DFT results

Compound  Case  Method  Remark  Nuclear quadrupole coupling constant C_Q of ⁷¹Ga [MHz]
amorphous mixed oxide of indium, gallium and zinc in the atomic proportions 4:2:3  Ga atom (bonded to 4 O at 1.80 to 1.89 Å) (the lower in coupling of 2 such), pristine, quenched model 2  HSE06 on r2SCAN geometries  such values missed their lab check; a learned potential made the glass  16.1
Ga-Zn-O in the amorphous phase (Ga:Zn at. ratio 1:2)  Ga atom (bonded to 4 O; 3.05 Å from the defect) at an O vacancy holding one H (charge -1; as H on metal; the missing O was bonded to 1 Ga and 3 Zn; nearest metals Zn at 1.5 Å, Zn at 1.6 Å, Zn at 1.8 Å, Zn at 2.0 Å and Zn at 3.3 Å)  HSE06 on r2SCAN geometries  such values missed their lab check; a learned potential made the glass; metals trap two of the electrons, and in HSE06 such forms are almost never as stable as charge +1  18.1